Within GGA-PBEsol, B2 TmAu is found to have a lattice constant a of 3.534 Å, a density of 13.77 g/cm³, a mean distance to the nearest neighbour of 3.061 Å and a shortest distance between two atoms of 3.061 Å. As measured, TmAu (Pm-3m) has a = 3.516 Å (CsCl type, 298 K).

Arsenic-site tellurium (site 4 of 4) in BiAs2S4 (space group P1) (1 in 8) was studied in r²SCAN, where its lattice constant a equals 7.265 Å, its lattice constant b equals 7.537 Å, its lattice constant c equals 8.023 Å, its mean distance from the doped site to its 3 nearest neighbours equals 2.696 Å and its change in volume per atom equals 2.519 %.

Calcium-site strontium in CaNiAsN (space group P4/nmm) (1 in 8) was studied in r²SCAN, where its lattice constant a equals 3.712 Å, its lattice constant c equals 8.675 Å, its mean distance from the doped site to its 5 nearest neighbours equals 2.651 Å and its change in volume per atom equals 1.234 %.

Copper-site lithium (site 2 of 5) in Y2Cu7Al intermetallic (space group P-4m2) (1 in 28) was studied in r²SCAN, where its lattice constant a equals 3.817 Å, its lattice constant c equals 10.97 Å, its mean distance from the doped site to its 8 nearest neighbours equals 2.596 Å and its change in volume per atom equals 0.414 %.

Rhodium-site iron in NbRhNi4 intermetallic (space group F-43m) (1 in 4) was studied in r²SCAN, where its lattice constant a equals 6.607 Å and its mean distance from the doped site to its 16 nearest neighbours equals 2.765 Å.

Within r²SCAN, germanium-site arsenic (site 4 of 6) in Ge3Si (space group P21/m) (1 in 24) is found to have a lattice constant a of 6.886 Å, a lattice constant b of 3.967 Å, a lattice constant c of 12.96 Å, a mean distance from the doped site to its 4 nearest neighbours of 2.483 Å and a change in volume per atom of 0.445 %.

Oxygen-site nitrogen in francium nickel oxide Fr2NiO2 (space group I4/mmm) (1 in 10) was studied in r²SCAN, where its lattice constant a equals 4.496 Å, its lattice constant c equals 13.89 Å, its mean distance from the doped site to its nearest neighbour equals 1.630 Å and its change in volume per atom equals 0.464 %.

Within r²SCAN, the barium copper phosphide BaCu4P2 (space group C2/m) is found to have a lattice constant a of 3.963 Å, a lattice constant b of 15.24 Å, a lattice constant c of 4.009 Å, a density of 6.220 g/cm³, a mean distance to the nearest neighbour of 2.436 Å and a β of the conventional cell of 90.03 °.